At the r²SCAN+rVV10 level, Sb3AsTe3 (space group R-3m) shows an interband part of Im ε(ω) at a photon energy of 3 eV of 15 and an interband part of Im ε(ω) at a photon energy of 5 eV of 3.5.
At the r²SCAN level, Ir2In2Ga (space group Immm) shows an interband part of Im ε(ω) at a photon energy of 3 eV of 8.1 and an interband part of Im ε(ω) at a photon energy of 5 eV of 15.
According to r²SCAN, RhSnBi (space group F-43m) has an interband part of Im ε(ω) at a photon energy of 0.5 eV of 44, an interband part of Im ε(ω) at a photon energy of 0.75 eV of 23, an interband part of Im ε(ω) at a photon energy of 1 eV of 26, an interband part of Im ε(ω) at a photon energy of 1.25 eV of 25, an interband part of Im ε(ω) at a photon energy of 1.5 eV of 22 and an interband part of Im ε(ω) at a photon energy of 2 eV of 22.
According to r²SCAN+rVV10, SrGaSb (space group Pnma) has an interband part of Im ε(ω) at a photon energy of 0.5 eV of 24, an interband part of Im ε(ω) at a photon energy of 0.75 eV of 15, an interband part of Im ε(ω) at a photon energy of 1 eV of 6.9, an interband part of Im ε(ω) at a photon energy of 1.25 eV of 7.5, an interband part of Im ε(ω) at a photon energy of 1.5 eV of 12 and an interband part of Im ε(ω) at a photon energy of 2 eV of 16.
According to r²SCAN, MgZrAgSn (space group Pmmm) has an interband part of Im ε(ω) at a photon energy of 0.5 eV of 20, an interband part of Im ε(ω) at a photon energy of 0.75 eV of 17, an interband part of Im ε(ω) at a photon energy of 1 eV of 17, an interband part of Im ε(ω) at a photon energy of 1.25 eV of 19, an interband part of Im ε(ω) at a photon energy of 1.5 eV of 20 and an interband part of Im ε(ω) at a photon energy of 2 eV of 16.
According to r²SCAN, Cu7Zn2Al2 (space group Imm2) has an interband part of Im ε(ω) at a photon energy of 0.5 eV of 70, an interband part of Im ε(ω) at a photon energy of 0.75 eV of 47, an interband part of Im ε(ω) at a photon energy of 1 eV of 32, an interband part of Im ε(ω) at a photon energy of 1.25 eV of 24, an interband part of Im ε(ω) at a photon energy of 1.5 eV of 17 and an interband part of Im ε(ω) at a photon energy of 2 eV of 14.
According to r²SCAN, LaMg2AuGe (space group I4mm) has an interband part of Im ε(ω) at a photon energy of 0.5 eV of 15, an interband part of Im ε(ω) at a photon energy of 0.75 eV of 11, an interband part of Im ε(ω) at a photon energy of 1 eV of 38, an interband part of Im ε(ω) at a photon energy of 1.25 eV of 25, an interband part of Im ε(ω) at a photon energy of 1.5 eV of 27 and an interband part of Im ε(ω) at a photon energy of 2 eV of 26.
According to r²SCAN, Fe3Co3Ni2 (space group Immm) has an interband part of Im ε(ω) at a photon energy of 3 eV of 19 and an interband part of Im ε(ω) at a photon energy of 5 eV of 4.5.
At the r²SCAN level, ScPdCuIn (space group F-43m) shows an interband part of Im ε(ω) at a photon energy of 0.5 eV of 73, an interband part of Im ε(ω) at a photon energy of 0.75 eV of 23, an interband part of Im ε(ω) at a photon energy of 1 eV of 16, an interband part of Im ε(ω) at a photon energy of 1.25 eV of 33, an interband part of Im ε(ω) at a photon energy of 1.5 eV of 22 and an interband part of Im ε(ω) at a photon energy of 2 eV of 6.8.
According to r²SCAN, NiPd3Cu12 (space group P4/mmm) has an interband part of Im ε(ω) at a photon energy of 0.5 eV of 16, an interband part of Im ε(ω) at a photon energy of 0.75 eV of 20, an interband part of Im ε(ω) at a photon energy of 1 eV of 25, an interband part of Im ε(ω) at a photon energy of 1.25 eV of 25, an interband part of Im ε(ω) at a photon energy of 1.5 eV of 23 and an interband part of Im ε(ω) at a photon energy of 2 eV of 16.
At the r²SCAN level, Nb5Mo4Ru (space group P4/mmm) shows an interband part of Im ε(ω) at a photon energy of 0.5 eV of 144, an interband part of Im ε(ω) at a photon energy of 0.75 eV of 49, an interband part of Im ε(ω) at a photon energy of 1 eV of 48, an interband part of Im ε(ω) at a photon energy of 1.25 eV of 42, an interband part of Im ε(ω) at a photon energy of 1.5 eV of 34 and an interband part of Im ε(ω) at a photon energy of 2 eV of 26.
At the r²SCAN level, BaLaPt10 (space group Pmmm) shows an interband part of Im ε(ω) at a photon energy of 0.5 eV of 73, an interband part of Im ε(ω) at a photon energy of 0.75 eV of 46, an interband part of Im ε(ω) at a photon energy of 1 eV of 42, an interband part of Im ε(ω) at a photon energy of 1.25 eV of 38, an interband part of Im ε(ω) at a photon energy of 1.5 eV of 30 and an interband part of Im ε(ω) at a photon energy of 2 eV of 25.
At the r²SCAN level, CaRh4Si3 (space group P4/mmm) shows an interband part of Im ε(ω) at a photon energy of 0.5 eV of 50, an interband part of Im ε(ω) at a photon energy of 0.75 eV of 32, an interband part of Im ε(ω) at a photon energy of 1 eV of 28, an interband part of Im ε(ω) at a photon energy of 1.25 eV of 23, an interband part of Im ε(ω) at a photon energy of 1.5 eV of 18 and an interband part of Im ε(ω) at a photon energy of 2 eV of 20.
According to r²SCAN, Pd6InTe2 (space group P-62m) has an interband part of Im ε(ω) at a photon energy of 3 eV of 10 and an interband part of Im ε(ω) at a photon energy of 5 eV of 4.8.
According to r²SCAN, CrSiSe2F (space group P4/mmm) has an interband part of Im ε(ω) at a photon energy of 0.5 eV of 51, an interband part of Im ε(ω) at a photon energy of 0.75 eV of 24, an interband part of Im ε(ω) at a photon energy of 1 eV of 18, an interband part of Im ε(ω) at a photon energy of 1.25 eV of 6.7, an interband part of Im ε(ω) at a photon energy of 1.5 eV of 4.1 and an interband part of Im ε(ω) at a photon energy of 2 eV of 4.7.
According to r²SCAN, Pd2PtGa (space group P4/mmm) has an interband part of Im ε(ω) at a photon energy of 3 eV of 15 and an interband part of Im ε(ω) at a photon energy of 5 eV of 7.0.
According to r²SCAN, Ce2YN3 (space group Immm) has an interband part of Im ε(ω) at a photon energy of 0.5 eV of 17, an interband part of Im ε(ω) at a photon energy of 0.75 eV of 10, an interband part of Im ε(ω) at a photon energy of 1 eV of 7.3, an interband part of Im ε(ω) at a photon energy of 1.25 eV of 5.0, an interband part of Im ε(ω) at a photon energy of 1.5 eV of 3.3 and an interband part of Im ε(ω) at a photon energy of 2 eV of 5.8.
According to r²SCAN, ZnGa11 (space group P6/mmm) has an interband part of Im ε(ω) at a photon energy of 0.5 eV of 273, an interband part of Im ε(ω) at a photon energy of 0.75 eV of 132, an interband part of Im ε(ω) at a photon energy of 1 eV of 100, an interband part of Im ε(ω) at a photon energy of 1.25 eV of 50, an interband part of Im ε(ω) at a photon energy of 1.5 eV of 31 and an interband part of Im ε(ω) at a photon energy of 2 eV of 13.
According to r²SCAN, LaPdCuGe2 (space group I-4m2) has an interband part of Im ε(ω) at a photon energy of 3 eV of 11 and an interband part of Im ε(ω) at a photon energy of 5 eV of 9.1.
At the r²SCAN level, SnNb6S8 (space group P-3) shows an interband part of Im ε(ω) at a photon energy of 3 eV of 11 and an interband part of Im ε(ω) at a photon energy of 5 eV of 11.
According to r²SCAN, Sc4BBi2 (space group I4/mmm) has an interband part of Im ε(ω) at a photon energy of 0.5 eV of 17, an interband part of Im ε(ω) at a photon energy of 0.75 eV of 17, an interband part of Im ε(ω) at a photon energy of 1 eV of 23, an interband part of Im ε(ω) at a photon energy of 1.25 eV of 17, an interband part of Im ε(ω) at a photon energy of 1.5 eV of 15 and an interband part of Im ε(ω) at a photon energy of 2 eV of 13.
According to r²SCAN, RhIr2Zn8 (space group Immm) has an interband part of Im ε(ω) at a photon energy of 3 eV of 11 and an interband part of Im ε(ω) at a photon energy of 5 eV of 9.6.
According to r²SCAN, Ni3Ga (space group I4/mmm) has an interband part of Im ε(ω) at a photon energy of 0.5 eV of 39, an interband part of Im ε(ω) at a photon energy of 0.75 eV of 43, an interband part of Im ε(ω) at a photon energy of 1 eV of 46, an interband part of Im ε(ω) at a photon energy of 1.25 eV of 43, an interband part of Im ε(ω) at a photon energy of 1.5 eV of 32 and an interband part of Im ε(ω) at a photon energy of 2 eV of 19.
According to r²SCAN, Tc3Ir (space group P6_3/mmc) has an interband part of Im ε(ω) at a photon energy of 0.5 eV of 102, an interband part of Im ε(ω) at a photon energy of 0.75 eV of 71, an interband part of Im ε(ω) at a photon energy of 1 eV of 49, an interband part of Im ε(ω) at a photon energy of 1.25 eV of 38, an interband part of Im ε(ω) at a photon energy of 1.5 eV of 30 and an interband part of Im ε(ω) at a photon energy of 2 eV of 29.
At the r²SCAN level, Sr2Ga3Ge (space group Fmmm) shows an interband part of Im ε(ω) at a photon energy of 3 eV of 13 and an interband part of Im ε(ω) at a photon energy of 5 eV of 6.8.
According to r²SCAN, Ti3Pt3Al2 (space group P6_3/mcm) has an interband part of Im ε(ω) at a photon energy of 0.5 eV of 36, an interband part of Im ε(ω) at a photon energy of 0.75 eV of 44, an interband part of Im ε(ω) at a photon energy of 1 eV of 44, an interband part of Im ε(ω) at a photon energy of 1.25 eV of 46, an interband part of Im ε(ω) at a photon energy of 1.5 eV of 36 and an interband part of Im ε(ω) at a photon energy of 2 eV of 23.
At the r²SCAN level, ScInO (space group R-3m) shows an interband part of Im ε(ω) at a photon energy of 0.5 eV of 43, an interband part of Im ε(ω) at a photon energy of 0.75 eV of 28, an interband part of Im ε(ω) at a photon energy of 1 eV of 13, an interband part of Im ε(ω) at a photon energy of 1.25 eV of 12, an interband part of Im ε(ω) at a photon energy of 1.5 eV of 31 and an interband part of Im ε(ω) at a photon energy of 2 eV of 15.
According to r²SCAN, TiNb4Mo (space group P-3m1) has an interband part of Im ε(ω) at a photon energy of 0.5 eV of 161, an interband part of Im ε(ω) at a photon energy of 0.75 eV of 54, an interband part of Im ε(ω) at a photon energy of 1 eV of 24, an interband part of Im ε(ω) at a photon energy of 1.25 eV of 18, an interband part of Im ε(ω) at a photon energy of 1.5 eV of 17 and an interband part of Im ε(ω) at a photon energy of 2 eV of 18.
At the r²SCAN level, ZrAu2Zn (space group Fm-3m) shows an interband part of Im ε(ω) at a photon energy of 3 eV of 13 and an interband part of Im ε(ω) at a photon energy of 5 eV of 9.9.
According to r²SCAN, YMg8Zn4 (space group I4/mmm) has an interband part of Im ε(ω) at a photon energy of 3 eV of 8.5 and an interband part of Im ε(ω) at a photon energy of 5 eV of 2.3.
At the r²SCAN level, Pd3ScO6 (space group Cmmm) shows an interband part of Im ε(ω) at a photon energy of 0.5 eV of 13, an interband part of Im ε(ω) at a photon energy of 0.75 eV of 3.2, an interband part of Im ε(ω) at a photon energy of 1 eV of 3.8, an interband part of Im ε(ω) at a photon energy of 1.25 eV of 2.2, an interband part of Im ε(ω) at a photon energy of 1.5 eV of 4.0 and an interband part of Im ε(ω) at a photon energy of 2 eV of 11.
At the r²SCAN level, BaLaMg2Rh (space group P4/mmm) shows an interband part of Im ε(ω) at a photon energy of 0.5 eV of 21, an interband part of Im ε(ω) at a photon energy of 0.75 eV of 18, an interband part of Im ε(ω) at a photon energy of 1 eV of 10, an interband part of Im ε(ω) at a photon energy of 1.25 eV of 11, an interband part of Im ε(ω) at a photon energy of 1.5 eV of 15 and an interband part of Im ε(ω) at a photon energy of 2 eV of 13.